Simulation summary

Within r2SCAN meta-GGA, rhombohedral CaGd2B6C3 (R-3m, rhombohedral) is found to have a K0 of 142 GPa.
Within HSE06 hybrid DFT, orthorhombic In3AlF6 (Immm, orthorhombic) is found to have a theoretical direct band gap of 3.95 eV.
monoclinic Li13Co6RuO20 (P2, monoclinic) was studied in r²SCAN+U, where its volume per atom equals 8.1 Å3/atom.
monoclinic KSeO3 (P2_1/m, monoclinic) was studied in r2SCAN meta-GGA, where its density ρ equals 2.82 g/cm^3, its signed distance to the hull of all other phases (positive above) equals 22 meV/atom and its energy of cohesion equals 3.65 eV atom⁻¹.